| compound | symmetry | system | functional | remark | result |
|---|---|---|---|---|---|
| Nb2CSe2 | R-3m, no. 166 | (0001) plane strained biaxially by +2%, remaining dimensions unchanged | rev-vdW-DF2 | doubtful: the average over energy may be far from the value at the Fermi level itself, and can even change the other way | mean density of states in a window of roughly ±0.2 eV centred on E_F 0.248 states/eV per atom |
| intermetallic FeCoNi | Amm2, no. 38 | at the lattice parameters of FePtNi | DFT (PBEsol) | - | mean density of states in a window of roughly ±0.2 eV centred on E_F 1.066 states/eV per atom; near-E_F spin polarization -68.35 %; largest single-site spin moment (m_max) 2.824 μ_B |
| intermetallic BaMgAgGa | R3m, no. 160 | under uniaxial strain of +3.6% in the [0001] direction | N12 | - | mean density of states in a window of roughly ±0.2 eV centred on E_F 0.724 states/eV per atom; Fermi-surface average of v_F 3.637 10⁵ m/s; applied uniaxial stress (σ > 0 for tension) 1.470 GPa |
| titanium vanadium chromium nitride (TiVCrN3) | P3m1, no. 156 | - | WC | - | mean density of states in a window of roughly ±0.2 eV centred on E_F 0.545 states/eV per atom; near-E_F spin polarization 4.46 %; largest single-site spin moment (m_max) 2.094 μ_B |
| indium selenide (In3Se4) | R-3m, no. 166 | - | BEEF-vdW | - | mean density of states in a window of roughly ±0.2 eV centred on E_F 0.183 states/eV per atom |
| intermetallic Nb3Al2Mo4 | P-3m1, no. 164 | under uniaxial strain of -4.5% in the [1-100] direction | rev-vdW-DF2 | - | mean density of states in a window of roughly ±0.2 eV centred on E_F 0.631 states/eV per atom |
| 3R-Ta2CS2 | R-3m | +1% biaxial strain in the (0001) plane | DFT-LDA | - | mean density of states in a window of roughly ±0.2 eV centred on E_F 0.290 states/eV per atom |
| TiNbV2N4 | P4/mmm | -2% biaxial strain in the (110) plane | DFT (r2SCAN) | - | mean density of states in a window of roughly ±0.2 eV centred on E_F 0.681 states/eV per atom; strain energy 18.21 meV/atom; average in-plane stress (tensile positive) -16.31 GPa |
| platinum tantalum niobium telluride (PtTaNbTe6) | Cm, no. 8 | (001) in-plane biaxial strain of +3% | HSE12s | - | mean density of states in a window of roughly ±0.2 eV centred on E_F 0.186 states/eV per atom |
| intermetallic Hg5Al2 | I4/mmm, no. 139 | pressure: 2.5 GPa | DFT-LDA | - | mean density of states in a window of roughly ±0.2 eV centred on E_F 0.345 states/eV per atom |
| Ta6Mo | I4/mmm | - | LDA (VWN) | - | mean density of states in a window of roughly ±0.2 eV centred on E_F 1.209 states/eV per atom |
| YbMn2Sn2 | I4/mmm | - | DFT (r2SCAN) | not the ground state; 4f moments left out | mean density of states in a window of roughly ±0.2 eV centred on E_F 0.439 states/eV per atom; near-E_F spin polarization -11.96 %; largest single-site spin moment (m_max) 4.014 μ_B |
| iridium carbide (Ir2C) | Pnnm, no. 58 | at the lattice parameters of Co2C | DFT (r2SCAN) | - | mean density of states in a window of roughly ±0.2 eV centred on E_F 0.294 states/eV per atom |
| In3BP4 | R-3m, no. 166 | pressure: 6 GPa | DFT (PBEsol) | doubtful: the k-mesh, or the interpolation on it, may be too coarse | mean density of states in a window of roughly ±0.2 eV centred on E_F 0.376 states/eV per atom |
| Ta3Ir2PdGaAlIn | Pm, no. 6 | - | DFT (PBEsol) | - | mean density of states in a window of roughly ±0.2 eV centred on E_F 0.453 states/eV per atom |
| intermetallic TaWCo3Cu | R3m, no. 160 | - | hybrid DFT (HSE06) | - | mean density of states in a window of roughly ±0.2 eV centred on E_F 0.544 states/eV per atom; near-E_F spin polarization -20.08 %; largest single-site spin moment (m_max) 2.179 μ_B |
| intermetallic Ca2NiAu3Ga4 | P-4m2, no. 115 | (100) in-plane biaxial strain of +3.6% | DFT (PBEsol) | doubtful | mean density of states in a window of roughly ±0.2 eV centred on E_F 0.516 states/eV per atom; strain energy 14.34 meV/atom |
| cadmium aluminum hafnium oxide (CdAl2HfO6) | P-6m2, no. 187 | at the lattice parameters of CdGa2HfO6 | DFT-LDA | - | mean density of states in a window of roughly ±0.2 eV centred on E_F 0.097 states/eV per atom |
| titanium tin tantalum sulfide (TiSnTaS6) | R3, no. 146 | (0001) in-plane biaxial strain of +1.6% | r2SCAN+D3(BJ) | - | mean density of states in a window of roughly ±0.2 eV centred on E_F 0.204 states/eV per atom; strain energy 5.277 meV/atom; average in-plane stress (tensile positive) 2.453 GPa |
| intermetallic BaIr | Pnma, no. 62 | - | SCAN | - | mean density of states in a window of roughly ±0.2 eV centred on E_F 0.424 states/eV per atom |
| V2Re7 | P-3m1 | - | hybrid DFT (HSE06) | - | mean density of states in a window of roughly ±0.2 eV centred on E_F 0.560 states/eV per atom |
| magnesium copper palladium germanide (Mg4CuPdGe2) | P-6m2, no. 187 | - | BEEF-vdW | - | mean density of states in a window of roughly ±0.2 eV centred on E_F 0.375 states/eV per atom |
| intermetallic TiPt4Al3 | P4/mmm, no. 123 | at the lattice parameters of TiRu4Al3 | mBEEF | - | mean density of states in a window of roughly ±0.2 eV centred on E_F 0.561 states/eV per atom |
| thallium indium selenide (TlInSe) | C2/m, no. 12 | (001) in-plane biaxial strain of +1% | TM | - | mean density of states in a window of roughly ±0.2 eV centred on E_F 0.201 states/eV per atom |
| V3Co2Pt | P4/mmm | on the lattice of V3Rh2Pt | rSCAN | - | mean density of states in a window of roughly ±0.2 eV centred on E_F 1.188 states/eV per atom |
| BeSrCaFeO6 | F-43m, no. 216 | - | OFR2 | - | mean density of states in a window of roughly ±0.2 eV centred on E_F 0.315 states/eV per atom; near-E_F spin polarization -99.38 %; largest single-site spin moment (m_max) 2.198 μ_B |
| GdC2 (gadolinium dicarbide) | C2/c, no. 15 | - | rMS-RPBEl | - | mean density of states in a window of roughly ±0.2 eV centred on E_F 0.278 states/eV per atom; near-E_F spin polarization -14.38 %; largest single-site spin moment (m_max) 6.805 μ_B |
| intermetallic TiPdAu | I4mm, no. 107 | - | r2SCAN+rVV10 | - | mean density of states in a window of roughly ±0.2 eV centred on E_F 0.460 states/eV per atom; Fermi-surface average of v_F 4.074 10⁵ m/s |
| ruthenium germanide (RuGe) | Pnma, no. 62 | - | hybrid DFT (HSE06) | - | mean density of states in a window of roughly ±0.2 eV centred on E_F 0.453 states/eV per atom |
| Pt2Si (diplatinum silicide) | P6_3/mmc, no. 194 | - | DFT (r2SCAN) | - | mean density of states in a window of roughly ±0.2 eV centred on E_F 0.355 states/eV per atom |
| intermetallic Y3Zn2Ga | P-3m1, no. 164 | - | r2SCAN+SOC | - | mean density of states in a window of roughly ±0.2 eV centred on E_F 0.729 states/eV per atom |
| Re3S5Se | P3m1 | - | r2SCAN+D3(BJ) | - | mean density of states in a window of roughly ±0.2 eV centred on E_F 0.876 states/eV per atom |